Simulation summary

MnFe2 (010) surface (#65), 6.0 Å film by DFT-PBE (remark: doubtful) → workfunction 4.73 eV
W2MoN3 (010) surface (#8), 4.3 Å film by DFT-PBE → workfunction 4.30 eV
NiPt (R-3m), (11-20) surface, 5.4 Å film by DFT (LDA) → workfunction 5.05 eV
rock salt LuBi (001) surface, 6.2 Å film by DFT (LDA) (remark: doubtful) → workfunction 4.50 eV
VReSi4, (100) surface slab, about 8 Å thick ({001} on the underlying tetragonal axes), with Ge for the outermost Si by DFT-PBEsol → workfunction 4.50 eV
TaNbC2 (P-6m2), (11-20) surface, 7.3 Å film by DFT-PBE → workfunction 4.10 eV
GeBiSbTe4 (#160), two-dimensional crystal, 2 layers by rev-vdW-DF2 (remark: doubtful) → workfunction 4.48 eV
Ti2CN (110) surface (#123), 8.5 Å film by DFT-PBEsol → workfunction 3.67 eV
FeCo, (110) film, about 8 Å thick, with Al for the outermost Co by DFT (LDA) → workfunction 4.55 eV
Ti2CTe2 (#139), two-dimensional crystal, 1 layer by DFT (LDA) → workfunction 4.76 eV
Hf3Zr2TiN6 (C2/m), (100) surface, 9.5 Å film by DFT-r2SCAN → workfunction 3.11 eV
LiGaGe (11-20) surface (#186), 8.4 Å film by DFT (LDA) (remark: doubtful) → workfunction 3.80 eV